{"formula": "Ca-Zn-In compound Ca3Zn2In3", "sg": "Cmcm", "xc": "DFT-r2SCAN", "electronic DOS at the Fermi energy [per eV per atom]": 0.54}